Calculated properties

DFT-r2SCAN run on Cs₃TaO₂S₂ (Imm2, no. 44) finished: formation energy per atom = -1.98 eV atom⁻¹
PET-OMat-S (machine-learned potential) run on Ti₄WGa₃ (P4/mmm, no. 123) (remark: without LO-TO splitting) finished: maximum zone-center phonon frequency (no LO-TO splitting) = 270 cm⁻¹
WC run on CsRbLa₂O₄ (P6̄m2, no. 187), (0001) biaxial strain, ε = -1.5% finished: V/N = 19.5 Å³ per atom
PET-MAD-S 1.6 (machine-learned potential) run on Al₅N₂As₃ (Imm2, no. 44) finished: Voigt–Reuss–Hill shear modulus = 62.71 GPa, modulus of elasticity (Hill average) = 156.9 GPa, Voigt-Reuss-Hill Poisson ratio ν_VRH = 0.251, longitudinal sound velocity vl (polycrystalline) = 7.028 km s⁻¹, speed of sound (shear waves, polycrystal) = 4.050 km s⁻¹, Debye temperature ΘD from the average sound velocity = 522.4 K
BLYP run on Cs2AgRhF6 (Fm-3m) (remark: without LO-TO splitting) finished: maximum zone-center phonon frequency (no LO-TO splitting) = 447 cm⁻¹
r2SCAN+rVV10 run on Ta₃WCo₂ (Fmm2, no. 42), (001) biaxial strain, ε = +1.5% finished: density of states within about 0.2 eV of the Fermi energy = 0.778 states/eV per atom, E_strain = 6.866 meV atom⁻¹, mean biaxial stress (tension positive) = 5.102 GPa
DFT-PBEsol run on Y₆CrIn₂N₃ (C2/m, no. 12) finished: V/N = 20.1 Å³ per atom
HSE06+D3 run on HfPtS₄ (P3̄m1, no. 164), (0001) biaxial strain, ε = -2% finished: lattice parameter a = 3.493 Å, lattice parameter c = 11.45 Å, density = 6.890 g/cm³, average nearest-neighbor distance = 2.435 Å, distance from platinum to the closest atom in its first coordination shell = 2.363 Å, longest center-to-vertex distance in the Pt coordination polyhedron = 2.363 Å